## vysotskite (PdS) (P42/m)
r2SCAN results
LTC in the direction of easiest heat flow at 300 K from the phonon Boltzmann equation at the r2SCAN level: 24.29 W m⁻¹ K⁻¹

## ilmenite-type MgSnO3 (R-3)
r2SCAN results
LTC in the direction of easiest heat flow at 300 K from the phonon Boltzmann equation at the r2SCAN level: 14.00 W m⁻¹ K⁻¹